Simulation summary

Formula, Space group, Theory, C_abs/V of a small sphere in water (400–700 nm) [μm²/μm³], C_abs/V of a small sphere in water (700–1350 nm) [μm²/μm³]
ruthenium zinc germanide (Ru2ZnGe), "Fm-3m, No. 225", r²SCAN, 18, 8.7